We ran DD-PBE0 + transition-state theory with r2SCAN prefactors on H_O in low-density a-InGaZnO4 (5.24 g/cm³) (per-site values, averaged) (remark: a learned potential made the glass; not checked against measurements) and found that its log10 of the hop rate (s⁻¹) for the lowest-barrier jump of metal-bound H to form a hydroxyl, charge state +1, 100 °C is -4.7, its log10 of the hop rate (s⁻¹) for the lowest-barrier jump of metal-bound H to form a hydroxyl, charge state +1, 250 °C is 0.4 and its log10 of the hop rate (s⁻¹) for the lowest-barrier jump of metal-bound H to form a hydroxyl, charge state +1, 400 °C is 3.3.

When interstitial chromium (Cr_i) in alpha-quartz O2Si [#154] is calculated with r2SCAN (remark: a lower state may be missing), the unpaired electron count at charge +3 is 3, the unpaired electron count at charge +2 is 4, the unpaired electron count at charge +1 is 5, the unpaired electron count at charge 0 is 4, the unpaired electron count at charge -2 is 4 and the local magnetic moment on the Cr atom in charge state +3, within its PAW sphere is 2.68 Bohr magnetons.